First-principles data

Within HSE06 on r2SCAN geometries, a Zn atom (bonded to 4 O at 2.00 to 2.15 Å) in amorphous In-Zn oxide (In:Zn = 1:5) (defect-free, quenched sample 6) (remark: such values missed their lab check; a learned potential made the glass) is found to have an electric quadrupole interaction constant C_Q(⁶⁷Zn) of 15.3 MHz.
A Zn atom (bonded to 4 O; 3.42 Å from the defect) at interstitial H (charge -1; as H on metal; nearest metals Zn at 1.6 Å, In at 1.9 Å, Zn at 2.4 Å, Zn at 3.1 Å and Zn at 3.4 Å) in amorphous ternary oxide containing indium and zinc in a mole ratio of 1 to 3 was studied in HSE06 on r2SCAN geometries (remark: such values missed their lab check; a learned potential made the glass; usually not the lowest form at this charge), where its electric quadrupole interaction constant C_Q(⁶⁷Zn) equals -22.1 MHz.
Within HSE06 on r2SCAN geometries, a Zn atom (bonded to 5 O at 2.01 to 2.28 Å) in amorphous InGaZnO_x (In/Ga/Zn molar ratio 1/1/2) (undefected host, quenched structure no. 8) (remark: such values missed their lab check; a learned potential made the glass) is found to have an electric quadrupole interaction constant C_Q(⁶⁷Zn) of 7.8 MHz.
A Zn atom (bonded to 4 O and 1 H; to 4 O without the defect; 1.90 Å from the defect) at an O vacancy with one H 2.7 Å away (charge -1; as H on metal; the missing O was bonded to 1 In and 3 Zn; the metals nearest to the vacant site are In at 1.4 Å, Zn at 2.2 Å, Zn at 2.4 Å, Zn at 3.0 Å and In at 3.2 Å) in InGaZnO$_4$ in the amorphous phase was studied in LAK on r2SCAN geometries (remark: such values missed their lab check; a learned potential made the glass; metals trap two of the electrons, and in HSE06 such forms are almost never as stable as charge +1; includes a lasting rearrangement of the glass), where its electric quadrupole interaction constant C_Q(⁶⁷Zn) equals -12.1 MHz.
A Zn atom (bonded to 4 O at 1.91 to 2.11 Å) in amorphous ternary oxide containing gallium and zinc in a mole ratio of 1 to 2 (undefected host, quenched structure no. 4) was studied in HSE06 on r2SCAN geometries (remark: such values missed their lab check; a learned potential made the glass), where its electric quadrupole interaction constant C_Q(⁶⁷Zn) equals 24.7 MHz.
Within LAK on r2SCAN geometries, a Zn atom (bonded to 4 O; 3.51 Å from the defect) at an O vacancy with two H 4.1 and 4.2 Å away (charge 0; as two H on metals; the missing O was bonded to 4 In; the metals nearest to the vacant site are In at 2.3 Å, In at 2.6 Å, In at 2.6 Å, In at 2.8 Å and Zn at 3.0 Å) in amorphous ternary oxide containing indium and zinc in a mole ratio of 1 to 2 (remark: such values missed their lab check; a learned potential made the glass) is found to have an electric quadrupole interaction constant C_Q(⁶⁷Zn) of 33.0 MHz.
A Zn atom (neighbours O at 1.98, 1.98, 2.00 and 2.04 Å; nearest metal In at 3.10 Å; 2.34 Å from the defect) at interstitial H (charge +1; as a hydroxyl; nearest metals Zn at 2.3 Å, Zn at 2.3 Å, In at 2.5 Å, In at 2.6 Å and In at 2.7 Å) in amorphous ternary oxide containing indium and zinc in a mole ratio of 5 to 1 was studied in HSE06 on r2SCAN geometries (remark: such values missed their lab check; a learned potential made the glass), where its electric quadrupole interaction constant C_Q(⁶⁷Zn) equals -17.3 MHz and its η$_Q$ equals 0.24.
A Zn atom (bonded to 4 O at 1.90 to 2.13 Å) in amorphous InGaZnO_x (In/Ga/Zn molar ratio 5/1/6) (undefected host, quenched structure no. 5) was studied in HSE06 on r2SCAN geometries (remark: such values missed their lab check; a learned potential made the glass), where its electric quadrupole interaction constant C_Q(⁶⁷Zn) equals 25.5 MHz.
Within LAK on r2SCAN geometries, a Zn atom (bonded to 4 O; 2.28 Å from the defect) at interstitial H (charge -1; as a hydroxyl; nearest metals Zn at 2.3 Å, Zn at 2.4 Å, Ga at 2.5 Å, Ga at 2.6 Å and Zn at 2.7 Å) in amorphous InGaZnO_x (In/Ga/Zn molar ratio 2/3/1) (remark: such values missed their lab check; a learned potential made the glass; metals trap two of the electrons, and in HSE06 such forms are almost never as stable as charge +1) is found to have an electric quadrupole interaction constant C_Q(⁶⁷Zn) of -14.8 MHz.
A Zn atom (neighbours O at 1.91, 1.95 and 1.99 Å; H at 1.64 Å; nearest metal Zn at 2.62 Å; 1.64 Å from the defect) at interstitial H (charge -1; as H on metal; nearest metals Zn at 1.6 Å, Zn at 1.7 Å, In at 3.3 Å, Zn at 3.5 Å and In at 3.6 Å) in amorphous ternary oxide containing indium and zinc in a mole ratio of 1 to 1 was studied in LAK on r2SCAN geometries (remark: such values missed their lab check; a learned potential made the glass; usually not the lowest form at this charge), where its electric quadrupole interaction constant C_Q(⁶⁷Zn) equals 13.5 MHz and its η$_Q$ equals 0.67.
A Zn atom (bonded to 4 O; 3.41 Å from the defect) at an O vacancy (charge 0; the missing O was bonded to 1 Ga and 3 Zn; nearest metals Zn at 1.4 Å, Zn at 1.8 Å, Zn at 1.9 Å, Ga at 3.0 Å and Zn at 3.4 Å) in amorphous Ga-Zn oxide (Ga:Zn = 1:5) was studied in HSE06 on r2SCAN geometries (remark: such values missed their lab check; a learned potential made the glass; includes a lasting rearrangement of the glass), where its electric quadrupole interaction constant C_Q(⁶⁷Zn) equals 31.6 MHz.
A Zn atom (bonded to 4 O; 2.72 Å from the defect) at interstitial H (charge -1; as a hydroxyl; nearest metals Zn at 2.4 Å, Zn at 2.5 Å, Ga at 2.6 Å, Zn at 2.7 Å and Ga at 2.9 Å) in amorphous ternary oxide containing gallium and zinc in a mole ratio of 1 to 1 was studied in LAK on r2SCAN geometries (remark: such values missed their lab check; a learned potential made the glass; metals trap two of the electrons), where its electric quadrupole interaction constant C_Q(⁶⁷Zn) equals 18.7 MHz.
Within DFT-r2SCAN, a Zn atom (with a share of the trapped electrons; neighbours O at 1.93, 2.04 and 2.06 Å; nearest metal Ga at 2.53 Å; 1.64 Å from the defect) at an O vacancy (charge 0; the missing O was bonded to 1 Ga and 3 Zn; nearest metals Ga at 1.6 Å, Zn at 1.6 Å, Zn at 2.1 Å, Zn at 2.4 Å and Ga at 3.4 Å) in amorphous InGaZnO_x (In/Ga/Zn molar ratio 1/3/6) (remark: such values missed their lab check; a learned potential made the glass) is found to have an electric quadrupole interaction constant C_Q(⁶⁷Zn) of 8.9 MHz and a η$_Q$ of 0.78.
A Zn atom (bonded to 4 O at 1.91 to 2.17 Å) in amorphous In-Ga-Zn oxide (In:Ga:Zn = 1:3:2) (defect-free, quenched sample 8) was studied in HSE06 on r2SCAN geometries (remark: such values missed their lab check; a learned potential made the glass), where its electric quadrupole interaction constant C_Q(⁶⁷Zn) equals -26.1 MHz.
A Zn atom (bonded to 4 O; 2.58 Å from the defect) at interstitial H (charge -1; as a hydroxyl; nearest metals Ga at 2.3 Å, Zn at 2.6 Å, Ga at 2.6 Å, In at 2.8 Å and Zn at 2.9 Å) in amorphous InGaZnO_x (In/Ga/Zn molar ratio 1/4/1) was studied in LAK on r2SCAN geometries (remark: such values missed their lab check; a learned potential made the glass; metals trap two of the electrons, and in HSE06 such forms are almost never as stable as charge +1; includes a lasting rearrangement of the glass), where its electric quadrupole interaction constant C_Q(⁶⁷Zn) equals -26.3 MHz.
Within HSE06 on r2SCAN geometries, a Zn atom (bonded to 5 O; 2.83 Å from the defect) at interstitial H (charge -1; as a hydroxyl; nearest metals In at 2.5 Å, In at 2.5 Å, Zn at 2.5 Å, In at 2.6 Å and In at 2.7 Å) in amorphous In-Ga-Zn oxide (In:Ga:Zn = 5:1:3) (remark: such values missed their lab check; a learned potential made the glass; it may ionize in a larger cell; metals trap two of the electrons, and in HSE06 such forms are almost never as stable as charge +1; includes a lasting rearrangement of the glass) is found to have an electric quadrupole interaction constant C_Q(⁶⁷Zn) of 6.8 MHz.